Simulation summary

Within RPBE, N$_2$H$_4$ on TiN(111) with the next N layer replaced by a full layer of O (adsorbed without dissociation, 1.08/nm²) (remark: the slab relaxes otherwise than in r2SCAN+rVV10; an idealized termination) is found to have a shortest interfacial N-Ti bond, adsorbate N to substrate Ti of 2.19 Å.